{"compound": "CaAlTeBr₃", "space_group": "P3m1", "system": "temperature: 300, carriers: holes, doping: 19", "method": "phonons at Γ and the response to a field (r2SCAN+D3)", "static dielectric constant used in AMSET": 6.0, "effective polar-mode energy E_po [meV]": 26}
{"compound": "ordered Hf₀.₅Zr₀.₅NI", "space_group": "Pmm2", "system": "temperature: 300, carriers: holes, doping: 19", "method": "phonons at Γ and the response to a field (r2SCAN+D4)", "static dielectric constant used in AMSET": 14.9, "effective polar-mode energy E_po [meV]": 53}
{"compound": "α-silicon nitride", "space_group": "P31c", "system": "temperature: 300, bands: hse06, carriers: electrons, doping: 19", "method": "phonons at Γ and the response to a field (r2SCAN)", "static dielectric constant used in AMSET": 7.7, "effective polar-mode energy E_po [meV]": 101}
{"compound": "Be₂GeO₄", "space_group": "I4̄2d", "system": "temperature: 300, bands: hse06, carriers: electrons, doping: 19", "method": "phonons at Γ and the response to a field (r2SCAN)", "static dielectric constant used in AMSET": 8.0, "effective polar-mode energy E_po [meV]": 79}
{"compound": "LiSbTe2", "space_group": "R-3m", "system": "temperature: 600, carriers: holes, doping: 19", "method": "phonons at Γ and the response to a field (r2SCAN+rVV10)", "static dielectric constant used in AMSET": 255.7, "effective polar-mode energy E_po [meV]": 24}
{"compound": "magnesium orthogermanate (Mg₂GeO₄)", "space_group": "Imma", "system": "temperature: 300, bands: hse06, carriers: electrons, doping: 19", "method": "phonons at Γ and the response to a field (r2SCAN)", "static dielectric constant used in AMSET": 9.3, "effective polar-mode energy E_po [meV]": 78}
{"compound": "Zn₃Ga₂Se₆", "space_group": "R3", "method": "phonons at Γ and the response to a field (r2SCAN)", "static dielectric constant used in AMSET": 9.7, "effective polar-mode energy E_po [meV]": 27}
{"compound": "beryllium telluride (BeTe)", "space_group": "P4/nmm", "system": "temperature: 300, bands: hse06, carriers: holes, doping: 19", "method": "phonons at Γ and the response to a field (r2SCAN+rVV10)", "static dielectric constant used in AMSET": 8.6, "effective polar-mode energy E_po [meV]": 51}
{"compound": "BeICl", "space_group": "I2₁2₁2₁", "system": "temperature: 300, bands: hse06, carriers: holes, doping: 19", "method": "phonons at Γ and the response to a field (r2SCAN)", "static dielectric constant used in AMSET": 4.9, "effective polar-mode energy E_po [meV]": 56}
{"compound": "yttrium pentaphosphide (YP₅)", "space_group": "P2₁/m", "system": "temperature: 300, bands: hse06, carriers: holes, doping: 19", "method": "phonons at Γ and the response to a field (r2SCAN)", "static dielectric constant used in AMSET": 13.4, "effective polar-mode energy E_po [meV]": 27}
{"compound": "YHI₂", "space_group": "P6₃/mmc", "method": "phonons at Γ and the response to a field (r2SCAN+D4)", "static dielectric constant used in AMSET": 7.7, "effective polar-mode energy E_po [meV]": 33}
{"compound": "BaPb₃Ti₄O₁₂", "space_group": "I4mm", "system": "temperature: 300, bands: hse06, carriers: holes, doping: 19", "method": "phonons at Γ and the response to a field (r2SCAN)", "static dielectric constant used in AMSET": 50.2, "effective polar-mode energy E_po [meV]": 61}
{"compound": "Li₆BeO₄", "space_group": "P6₃mc", "system": "temperature: 300, bands: hse06, carriers: holes, doping: 19", "method": "phonons at Γ and the response to a field (r2SCAN)", "static dielectric constant used in AMSET": 9.7, "effective polar-mode energy E_po [meV]": 87}
{"compound": "La2InAlH12", "space_group": "R-3", "system": "temperature: 300, bands: hse06, carriers: holes, doping: 19", "method": "phonons at Γ and the response to a field (r2SCAN)", "static dielectric constant used in AMSET": 20.7, "effective polar-mode energy E_po [meV]": 86}
{"compound": "Na2AuBi", "space_group": "Cmcm", "system": "temperature: 600, carriers: electrons, doping: 19", "method": "phonons at Γ and the response to a field (r2SCAN+rVV10)", "static dielectric constant used in AMSET": 25.2, "effective polar-mode energy E_po [meV]": 15}
{"compound": "Li₂CdGeTe₄", "space_group": "I4̄2m", "method": "phonons at Γ and the response to a field (r2SCAN+rVV10)", "static dielectric constant used in AMSET": 9.6, "effective polar-mode energy E_po [meV]": 19}